formula & space group & case & theory & remark & result \\
\hline
Al$_2$Ga$_2$InP$_5$ & C222 & - & HSE06 & - & volume 21.4 Å³ per atom \\
Ga$_2$In$_2$B$_4$AsP$_7$ & P1 & P1 configuration, 26% heteroatomic pairs & r2SCAN & doubtful: a label or description may not fit the structure that was computed & calculated band gap 0.57 eV \\